Calculations on YTaNb$_2$O$_6$ in Amm2 with DFT (r2SCAN) yield a net moment of 0.00 μB per atom.